First-principles data

crystal  space group  case  functional  remark  computed E_gap [eV]  experimental value
Br4 In1 K1 Tl2  P2/m  (100) biaxial strain, ε_∥ = -2.4%, ε_⊥ = 0  HSE06 hybrid DFT  -  2.2  -
Mg1 O1  -  uniaxially strained by +1.5% along [111]  r2SCAN meta-GGA  -  5.6  unstrained Mg1 O1 (Fm-3m): band gap 8.0 eV (probably optical gap)
ScInS3  P21/m  -  DD-RSH-CAM  -  3.4  -
Mo5 Nb2 Ta1  I4/mmm  lattice parameters set to TaW₂Mo₅ values  HSE06 hybrid DFT  -  0.0  -
O6 Sr1 W2  C2/m  -1.5% (001) biaxial strain  HSE06 hybrid DFT  -  2.5  -
Ge1 Si5 Sn2  Pmm2  -  mBEEF  -  0.4  -
Ba2 Ga1 O6 Sb1  Fm3̄m  -  WC  -  0.4  -
Br3 Cl1 Cs1 Cu2 Tl1  P1  -2.4% (001) biaxial strain  HSE06 hybrid DFT  -  3.9  -
Mg1 Pb3 S3 Se1  R3m  -  mBJ  -  1.0  -
Cd5HgO6  C2/m  -  r2SCAN meta-GGA  -  0.0  -
C2 Cr1 Mo1 Ta1 V1  P4mm  uniaxially strained by -2% along [110]  HSE06 hybrid DFT  -  0.0  -
Cd1 Se2 Sn1  P6₃mc  -  rVV10  -  0.6  -
Ag3VTe4  P-43m  +2% biaxial strain in the (110) plane  HISS  doubtful: the k-points may have missed a band edge, or a crossing of bands  1.5  -
F8 Pb2 Sn1  C2/m  -  HSE06 hybrid DFT  -  5.6  -
palmierite-type Ba₃Nb₂O₈  R3̄m  -2% (101̄0) biaxial strain  GGA-PBEsol  -  4.6  -
Ca1 N4 Sr7  R3m  -  HISS  -  0.0  -
beta-HfMo2O8  C2/c  -3% uniaxial strain along [100]  AM05  -  3.0  -
Hf2 S2 Se4 Sn1  P3m1  -  r2SCAN+D3(BJ)  -  0.7  -
Ca1 Ir4 Y1  F4̄3m  -  HSE06 hybrid DFT  -  0.0  -
N2 Nb1 Ti3  Imm2  -  revTPSS  -  0.0  -
Ni1 V4  Fmmm  -  SCAN+rVV10  -  0.0  -
Al2 Ca1 O8 Si2  P3̄  -  SCAN+rVV10  -  5.6  -
Mo2Ge  P4/nmm  -  HSE06 hybrid DFT  -  0.0  -
Mg1 Se3 Te1 Zn3  Amm2  +3% (001) biaxial strain  PBEsol+D3(BJ)  -  1.1  -
Ca2 O5 Rb1 Ta1  Immm  -  TASK  -  4.3  -
Al1 Ga1 S1 Te2  Cc  -  DD-RSH-CAM  -  3.0  -
B1 Mg2 N3 Zn1  P6₃/mmc  -  B3LYP  -  2.6  -
LaRu2GeP  I4mm  -1% biaxial strain in the (001) plane  HSE06 hybrid DFT  -  0.0  -
VS2  R3m  -2.4% uniaxial strain along [1-100]  r2SCAN+D3(BJ)  -  0.0  -
Al1 Ir1 Mn1 Ta1  F4̄3m  uniaxially strained by +0.75% along [111]  r2SCAN50  -  3.5  -
O5 S1 Sc2 Sr3  P4/mmm  -  HSE06 hybrid DFT  -  4.7  -
Br1 Cl1 Na2  Cmmm  -  WC  -  4.5  -